Calculated properties

Within ωB97M-V//r2SCAN+rVV10, the reaction F* + H* → HF(g) (recombinative desorption) at an atom of a step's edge and a top atom bonded to it (C-F and Si-H) on otherwise H-covered 4H-SiC(0001) with bilayer steps (2.62 nm² cell) (remark: not checked against measurements) is found to have a reaction energy (to the separated products) of 1.44 eV, a reaction energy (to the adsorbed products, before desorption) of 0.89 eV and a desorption energy of the gaseous product of 0.55 eV.

w-AlN with 12.5% Ge and 4.17% compensating vacancies on the cation sublattice (zero stress, one Al40Ge6N48 SQS supercell, coherent switching path through the planar layered-hexagonal structure) was studied in LDA (remark: the same calculation in r2SCAN+rVV10 missed its lab check; real films switch at far lower fields), where its intrinsic coercive field from the path's steepest slope (forward) equals 27.0 MV/cm and its intrinsic coercive field from the path's steepest slope (backward) equals 25.4 MV/cm.

a copper adatom on the (311) face of fcc copper (bigger slab supercell, 165 atomic sites, without reconstruction) was studied in PBEsol (remark: the same calculation in r2SCAN missed its lab check), where its migration barrier (along [0-11]) equals 0.35 eV and its migration barrier (across [0-11]) equals 1.00 eV.

Within ωB97M-V//ωB97X-D3(BJ), the separation of Al(CF3)⁺ into Al⁺ and CF3 fragments in vacuum (remark: not checked against measurements) is found to have a dissociation energy at 0 K of 0.25 eV.

the gas-phase reaction [Zn(SH)2]2 → 2 Zn(SH)2 was studied in ωB97M(2)//PBE0-D3(BJ) (remark: not checked against measurements), where its dissociation enthalpy at 298 K equals 101.5 kJ/mol.

Within PBE0-D3(BJ)/SMD//B3LYP-D4 with no outer waters, the aqueous conversion of [Ga(C6H4O2)(OH)(H2O)3] (octahedral, singlet, ligand bound by 2 phenolic O) to [Ga(C6H4O2)(OH)(H2O)2] (trigonal bipyramidal, singlet, ligand bound by 2 phenolic O) (balanced by liquid water; ligand, in any protonation state: catecholate) (remark: not checked against measurements) is found to have a standard Gibbs energy change at 25 °C of -3.4 kJ/mol.

the SH⁺ + Sn(SH) + 2e⁻ fragmentation channel of gas-phase Sn(SH)2 under electron impact was studied in r2SCAN-D4//ωB97X-D3(BJ) (remark: not checked against measurements), where its thermochemical threshold energy at 0 K equals 13.46 eV.

Within r2SCAN, Cu solute atom at an Ru lattice site near the I2 SF on (0001) of Ru [P63/mmc, #194] (remark: not checked against measurements; the reference site may not be converged) is found to have a segregation energy (on the site nearest the fault plane, negative if bound) of -0.362 eV.